First-principles data

At the r2SCAN level, Ag1 Bi1 F4 (P4/mmm) shows a rms displacement at 298 K (Ag, c) of 0.105 Å, a rms displacement at 298 K (Ag, perpendicular to c) of 0.125 Å, a rms displacement at 298 K (Bi, c) of 0.107 Å, a rms displacement at 298 K (Bi, perpendicular to c) of 0.090 Å, a rms displacement at 298 K (F, c) of 0.120 Å and a rms displacement at 298 K (F, perpendicular to c) of 0.131 Å.
According to r2SCAN, Bi2 O5 Si1 (C2/c) has a rms displacement at 298 K (O, a) of 0.121 Å, a rms displacement at 298 K (O, b) of 0.125 Å and a rms displacement at 298 K (O, c) of 0.139 Å.
At the r2SCAN level, B4 Ba5 F2 O10 (C2/c) shows a rms displacement at 298 K (O, a) of 0.127 Å, a rms displacement at 298 K (O, b) of 0.113 Å, a rms displacement at 298 K (O, c) of 0.133 Å, a rms displacement at 298 K (F, a) of 0.146 Å, a rms displacement at 298 K (F, b) of 0.123 Å and a rms displacement at 298 K (F, c) of 0.111 Å.
According to r2SCAN, Ca3Ge(SO4)2(OH)6·3H2O (P63/mmc) has a rms displacement at 298 K (Ca, c) of 0.084 Å, a rms displacement at 298 K (Ca, perpendicular to c) of 0.096 Å, a rms displacement at 298 K (Ge, c) of 0.063 Å, a rms displacement at 298 K (Ge, perpendicular to c) of 0.081 Å, a rms displacement at 298 K (H, c) of 0.156 Å and a rms displacement at 298 K (H, perpendicular to c) of 0.177 Å.
At the r2SCAN+rVV10 level, P1 Sb1 Sn1 Zn1 (I212121) shows a rms displacement at 298 K (Zn, a) of 0.116 Å, a rms displacement at 298 K (Zn, b) of 0.115 Å, a rms displacement at 298 K (Zn, c) of 0.113 Å, a rms displacement at 298 K (Sn, a) of 0.102 Å, a rms displacement at 298 K (Sn, b) of 0.101 Å and a rms displacement at 298 K (Sn, c) of 0.099 Å.
At the r2SCAN level, Lu(SeO3)Cl (Pnma) shows a rms displacement at 298 K (Cl, a) of 0.123 Å, a rms displacement at 298 K (Cl, b) of 0.171 Å, a rms displacement at 298 K (Cl, c) of 0.114 Å, a rms displacement at 298 K (O, a) of 0.131 Å, a rms displacement at 298 K (O, b) of 0.107 Å and a rms displacement at 298 K (O, c) of 0.120 Å.
According to r2SCAN+rVV10, Pb1 Sb2 Te4 (R-3m) has a rms displacement at 298 K (Pb, c) of 0.132 Å, a rms displacement at 298 K (Pb, perpendicular to c) of 0.114 Å, a rms displacement at 298 K (Sb, c) of 0.134 Å, a rms displacement at 298 K (Sb, perpendicular to c) of 0.116 Å, a rms displacement at 298 K (Te, c) of 0.112 Å and a rms displacement at 298 K (Te, perpendicular to c) of 0.101 Å.
At the r2SCAN level, LiHo3Ge2O8F2 (C2/c) shows a rms displacement at 298 K (Li, a) of 0.137 Å, a rms displacement at 298 K (Li, b) of 0.132 Å, a rms displacement at 298 K (Li, c) of 0.236 Å, a rms displacement at 298 K (Ho, a) of 0.064 Å, a rms displacement at 298 K (Ho, b) of 0.068 Å and a rms displacement at 298 K (Ho, c) of 0.062 Å.
At the r2SCAN+rVV10 level, Ba1 Ge1 Se2 (Pmc21) shows a rms displacement at 298 K (Ba, a) of 0.099 Å, a rms displacement at 298 K (Ba, b) of 0.102 Å, a rms displacement at 298 K (Ba, c) of 0.118 Å, a rms displacement at 298 K (Ge, a) of 0.124 Å, a rms displacement at 298 K (Ge, b) of 0.140 Å and a rms displacement at 298 K (Ge, c) of 0.109 Å.
At the r2SCAN+rVV10 level, HgTe (P3221) shows a rms displacement at 298 K (Hg, c) of 0.168 Å, a rms displacement at 298 K (Hg, perpendicular to c) of 0.193 Å, a rms displacement at 298 K (Te, c) of 0.125 Å and a rms displacement at 298 K (Te, perpendicular to c) of 0.126 Å.
According to r2SCAN, Al1 As1 S1 Zn1 (R3m) has a rms displacement at 298 K (Zn, c) of 0.098 Å, a rms displacement at 298 K (Zn, perpendicular to c) of 0.111 Å, a rms displacement at 298 K (Al, c) of 0.091 Å, a rms displacement at 298 K (Al, perpendicular to c) of 0.090 Å, a rms displacement at 298 K (As, c) of 0.088 Å and a rms displacement at 298 K (As, perpendicular to c) of 0.085 Å.
At the r2SCAN level, Cr1 Cu1 Ge1 S4 (Imma) shows a rms displacement at 298 K (Cu, a) of 0.103 Å, a rms displacement at 298 K (Cu, b) of 0.092 Å, a rms displacement at 298 K (Cu, c) of 0.097 Å, a rms displacement at 298 K (Cr, a) of 0.070 Å, a rms displacement at 298 K (Cr, b) of 0.072 Å and a rms displacement at 298 K (Cr, c) of 0.071 Å.